DFT results

crystal	space group	method	energy relative to the C2/m order [meV/atom]
ordered PbS0.5Te0.5	No. 8	r²SCAN	-8.551